HISS gives a Rh(Ni)× center in Rh₃Ni [I4/mmm] (32-atom cell) a DOS near E_F (about ±0.4 eV) of 0.528 states/eV per atom, a spin polarization near the Fermi level of -5.54 %, a net spin magnetization integrated over the cell of 17.13 μ_B and a maximum spin magnetic moment on a single atom of 1.499 μ_B. LDA predicts that a Sb(Sc) center in ScZrS [P4/nmm] (1 in 8) has a DOS near E_F (about ±0.4 eV) of 0.729 states/eV per atom. MS0 gives a Pd(Ni) center (site 1 of 4) in IrPt₄Ni₇ [P3̄m1] (3.57% Pd) a DOS near E_F (about ±0.4 eV) of 0.548 states/eV per atom, a spin polarization near the Fermi level of -21.66 %, a net spin magnetization integrated over the cell of 28.33 μ_B and a maximum spin magnetic moment on a single atom of 1.154 μ_B. GGA-PBEsol gives Ta₂W₄CN₅ [P3m1] a DOS near E_F (about ±0.4 eV) of 0.327 states/eV per atom, a shear modulus (VRH average) of 220.0 GPa, a Young's modulus (Voigt–Reuss–Hill average) of 555.8 GPa, an elastic modulus C11 of 700.5 GPa, an elastic modulus C12 of 200.0 GPa and an elastic modulus C13 of 229.9 GPa. TASK gives Bi₃SeS₃ [P2₁/m] a DOS near E_F (about ±0.4 eV) of 0.220 states/eV per atom. rev-vdW-DF2 gives L12 NbRu3 [Pm-3m] a DOS near E_F (about ±0.4 eV) of 1.123 states/eV per atom. HSEsol predicts that a v(Ti)× center (4-fold site) in Ti₄N₃ [Cmmm] (28-atom cell) has a DOS near E_F (about ±0.4 eV) of 0.293 states/eV per atom. LDA gives a v(Ca)× center in Ca₂RhIn₈ [P4/mmm] (33-atom cell) a DOS near E_F (about ±0.4 eV) of 0.436 states/eV per atom. HSE predicts that Sr substituting for Ba (14-fold site) in Ba2Mg3Si4 [P-1] (1 in 8) has a DOS near E_F (about ±0.4 eV) of 0.211 states/eV per atom. GGA-PBEsol predicts that Ta₄InC₂As [P6̄m2] has a DOS near E_F (about ±0.4 eV) of 0.372 states/eV per atom. GGA-PBEsol gives FeCo [Pmma] a DOS near E_F (about ±0.4 eV) of 1.766 states/eV per atom, a spin polarization near the Fermi level of 33.87 % and a maximum spin magnetic moment on a single atom of 0.934 μ_B. Experiment gives FeCo (ordered CsCl type, Pm-3m) an ordered moment of 3.05 μB (for Fe, approximate). HSE predicts that a Hg(Al) center (next to 3 Al and 8 Cu) in η2-AlCu (20% Hg) has a DOS near E_F (about ±0.4 eV) of 0.201 states/eV per atom.